First-principles data

| Formula | Case | Functional | Shortest bond from adsorbate N to surface Mo [Å] |
|---|---|---|---|
| 1,2,4-triazole adsorbed on bare Mo(110) | coverage 0.89 per nm², intact | rev-vdW-DF2 | 2.12 |